Simulation summary

SrZrO3 in Pnma | r2SCAN0 | total magnetic moment per atom: 0.00 μB per atom
normal spinel Mg2SnO4 in Fd-3m | r2SCAN meta-GGA | formation energy per atom: -2.47 eV per atom
Fe5GaAl4 in P4/mmm | r2SCAN meta-GGA | modulus of rigidity: 81 GPa | E: 205 GPa
Zr3TiO8 in I-42m, #121 | HSE06, of the electrons alone, at long wavelengths | birefringence δ: 0.118 | n: 2.188
MnCo5Al2 in I4/mmm, #139, double counting: fixed, kelvin: 600 | r2SCAN+DMFT at 600 K with a fixed double counting | relative DMFT spectral weight of the magnetic ions at the poorer gap edge (taken as 0 for no gap or a gap set by a wide band): 0.00 %
NiGeSb(10-1) in P21/c, #14, NSP calculation | r2SCAN+rVV10 | vacuum work function: 4.65 eV
TaMoC in C2/m, #12, temperature: 1600 | PET-MAD | max(αa, αb, αc) − min(αa, αb, αc) for 300–1600 K (MD, universal ML potential): 2.6 10⁻⁶/K
Bi4SiTe7(0001) in P-3m1, #164 | r2SCAN+rVV10 | electron affinity (semilocal DFT): 4.28 eV | IE (semilocal DFT): 5.05 eV
HfZrO in P3m1, #156 | r2SCAN meta-GGA | formation energy per atom: -1.89 eV per atom
Zr4TaAl3 in I4/mcm, (101) surface | r2SCAN meta-GGA | vacuum work function: 3.69 eV
CuHg2AlS4 in I-4, #82, neutral Hg vacancy defect, mercury-rich environment | r2SCAN meta-GGA | formation energy: 1.15 eV
Tm4Ir7Ge6(211) in Im-3m, #229 | r2SCAN meta-GGA | surface energy per unit area: 1.87 J/m^2
Co2RuSn in Fm-3m | r2SCAN meta-GGA | V/N: 14.0 A^3/atom
Ba2Zn(PO4)2 in P-3m1 | HSE06 hybrid DFT | calculated smallest direct band-gap energy Eg,dir: 6.58 eV
Zr3ZnN in Cmcm | DFT-LDA | V/N: 16.2 A^3/atom
Ba16Co15CrO48 in P-1, #2 | r2SCAN+U (remark: the magnetic order is undecided) | max. atomic moment: 1.59 μB | magnetic polarization J: 0.01 T | lowest energy among non-FM spin configurations, referenced to FM: -8 meV per magnetic atom
Mn2GaSbO6 in R3, #146 | r2SCAN+U | B0: 168 GPa
SrPd2Ga5 in Immm, #71 | r2SCAN meta-GGA | mass density: 7.18 g/cm^3 | energy above the lowest-energy combination of other phases: 37 meV/atom | cohesive energy: 3.59 eV per atom | electronic density of states at the Fermi level N(EF): 0.27 per eV per atom
copper iron selenide (CuFeSe2) in P-42m, #111, (100)-oriented surface | r2SCAN meta-GGA | H adsorption energy (r2SCAN): -0.11 eV
Cd2SeS(120) in Pna21, #33 | r2SCAN meta-GGA | surface energy per unit area: 0.37 J/m^2
molybdenum monoarsenide (MoAs) in P-6m2, #187 | r2SCAN meta-GGA | formation energy per atom: -0.27 eV per atom
K2Se2O7 in C2/c, #15 | r2SCAN+rVV10 | B0: 31 GPa
Fe3Ga4Si in P-1, #2 | r2SCAN meta-GGA | B0: 111 GPa
Hg8Cd7SbO16(130) in C2/m, #12 | r2SCAN meta-GGA (remark: perhaps lowered by a distortion) | surface energy per unit area: 0.54 J/m^2
Ba3Ga2O6 in I4/mmm, #139 | HSE06 hybrid DFT | total magnetic moment per atom: 0.00 μB per atom
Y31ZrAg32 in Im-3m, #229 | r2SCAN meta-GGA | modulus of rigidity: 31 GPa | E: 81 GPa
Be2Si2AsP3 in C2, #5, N at an interstitial site | the study of a defect (r2SCAN, against HSE06's band edges) | ΔEf of the defect at midgap under optimal growth conditions for its formation: 3.40 eV | interstitial formation energy at mid-gap (elemental reference): 1.20 eV
ullmannite-type NiSbSe | r2SCAN+rVV10 | formation energy per atom: -0.33 eV per atom
Pb2BrCl3(10-1) in C2/m, #12 | r2SCAN+rVV10 | ionization potential: 7.34 eV
Mn2FeB2 in P4/mbm, #127 | r2SCAN meta-GGA | total magnetic moment per atom: 1.31 μB per atom
Dy2Rh3Si5(20-1) in C2/c, #15 | r2SCAN meta-GGA | surface energy per unit area: 1.48 J/m^2
Zr5TaSi4 in P4/mbm | r2SCAN meta-GGA | modulus of rigidity: 103 GPa | E: 252 GPa